Calculated properties

Task: estimate the PBEsol result for the neutral Cu<sub>i</sub> defect in antifluorite K<sub>2</sub>Se (supercell size: 24 atoms).
Answer: theoretical widest DOS gap near the Fermi level E<sub>F</sub> 1.928 eV and theoretical energy gap between occupied and unoccupied states 0.000 eV